First-principles data

Calculations on Hf at the Ca position (HfCa) in C14 Mg₂Ca (1 of 12 replaced) with PW91 (remark: doubtful: it includes the strain energy of another functional's geometry) yield a ΔE_sub of 1.77 eV.
With DFT-PBEsol, we obtain for S at the P position (SP) in In₆P₃SbAs₂ (P31m, No. 157) (1 of 9 replaced) (remark: doubtful) a ΔE_sub of -0.26 eV.
With rev-vdW-DF2, we obtain for Cl at the Se position (ClSe) (site 2 of 4) in 4Hc-TaSe₂ (1 of 24 replaced) (remark: doubtful: it includes the strain energy of another functional's geometry) a ΔE_sub of -0.96 eV.
With DFT-PBE, we obtain for Bi substituting for Mo (site 2 of 3) in WMo3S8 (Pmm2) (1 in 6) (remark: doubtful: it includes the strain energy of another functional's geometry) a ΔE_sub of 6.30 eV.
Calculations on Bi at the La position (BiLa) in AlLaO₃ (Imma, No. 74) (1 of 8 replaced) with rSCAN (remark: doubtful: it includes the strain energy of another functional's geometry) yield a ΔE_sub of 7.00 eV.
Calculations on Cu at the Co position (CuCo) in Co₂CsAs₂ (I4/mmm, No. 139) (1 of 10 replaced) with DFT-r2SCAN yield a ΔE_sub of 0.86 eV.
Calculations on Ga at the Ti position (GaTi) in TiSc₃N₄ (Pm3̄m, No. 221) (1 of 4 replaced) with DFT-PBE yield a ΔE_sub of 4.20 eV.
Calculations on Ga at the Si position (GaSi) in HgSiN₂ (R3m, No. 160) (1 of 7 replaced) with DFT-PBEsol yield a ΔE_sub of 0.57 eV.